Computed values

MgTa5C6 [C2/m] by DFT (r2SCAN) → plasma energy 5.19 eV, root-mean-square Fermi velocity 7.15 ×10⁵ m/s, figure of merit ρ_0λ 13.4 ×10⁻¹⁶ Ω m², lowest free-carrier plasma energy 4.81 eV, maximum plasma frequency 5.85 eV, ρ × λ (best axis) 10.9 ×10⁻¹⁶ Ω m²
francium thallium cobalt fluoride (Fr2TlCoF6) [Immm, #71] by r2SCAN+U → computed band gap 1.67 eV